Computed values

| compound | space group | system | expt. | method | remark | result |
|---|---|---|---|---|---|---|
| tetragonal ordered In<sub>0.125</sub>Ga<sub>0.625</sub>Sc<sub>0.25</sub>N | P-42m | +2% uniaxial strain along [001] | - | PET-OMAD-S (machine-learned potential) | - | volume 12.6 Å³ per atom |
| trigonal Pd<sub>2</sub>In<sub>2</sub>Bi | P3m1 | - | - | DFT (PBE) | - | density of states within about 0.2 eV of the Fermi level 0.455 states/eV per atom |
| rhombohedral AuGaTe<sub>2</sub> | R-3m | at 2 GPa | - | DFT (PBE) | - | change in volume -2.999 % |
| trigonal Sc<sub>2</sub>GeSb<sub>2</sub>Se<sub>7</sub> | P-3m1 | -1.5% biaxial strain in the (0001) plane | - | hybrid DFT (HSE06) | - | calculated smallest direct gap 0.759 eV |
| trigonal Hf<sub>2</sub>ZrMoN<sub>4</sub> | P3m1 | +3.6% shear strain between [1-100] and [0001] | - | DFT (PBEsol) | - | mean distance to the nearest neighbour 2.206 Å; shortest distance from Zr to its first shell of neighbours 2.290 Å; longest distance from Zr to its first shell of neighbours 2.382 Å |
| rhombohedral InGaO<sub>3</sub> | R3c | on the lattice of InAlO3 | unstrained InGaO3 (β-Ga2O3 type, C2/m): band gap 3.3 eV (approximate) | WC | - | calculated band gap 2.00 eV |
| Sr4FeWO8 | Cmmm | - | - | PBE+U | - | net magnetic moment 0.00 μB per atom |
| tetragonal HfNbSi<sub>2</sub>O<sub>8</sub> | I-4m2 | - | - | DFT (PBE) | - | lowest optical phonon at the zone centre (negative if imaginary) 147.2 cm⁻¹ |
| Bi<sub>3</sub>SbTe<sub>6</sub> | - | ultrathin sheet, +2% uniaxial strain along a shortest lattice vector, other dimensions held | - | DFT (r2SCAN) | - | calculated band gap 0.98 eV |
| tetragonal KAg<sub>2</sub>PS<sub>4</sub> | I-42m | +3% biaxial strain in the (100) plane, other dimensions held | - | DFT (PBEsol) | - | mean electron effective mass 0.23 electron masses |
| cubic TiVC<sub>2</sub> | Fd-3m | - | - | DFT (PBE) | - | density 5.324 g/cm³; mean distance to the nearest neighbour 2.112 Å; lattice constant a 8.495 Å |
| MgAl | R-3m | - | - | PET-MAD-S 1.6 (machine-learned potential) | without LO-TO splitting | highest zone-center phonon frequency 313 cm⁻¹ |
| tetragonal LuNbO<sub>4</sub> | P-4m2 | - | - | AM05 | - | hole mass (harmonic mean over directions) 1.464 m_e |
| Ge2SeTe | - | sheet | - | r²SCAN+rVV10 | - | electron affinity 3.64 eV |
| tetragonal ordered In<sub>0.5</sub>Ga<sub>0.5</sub>Se | P4/ncc | - | - | SevenNet-l3i5 (machine-learned potential) | doubtful: it includes the strain energy of another functional's geometry | formation energy -0.51 eV per atom |
| AuAlSe<sub>2</sub> | - | ultrathin sheet, +3% biaxial strain in its plane | - | LDA (VWN) | - | calculated band gap 0.63 eV |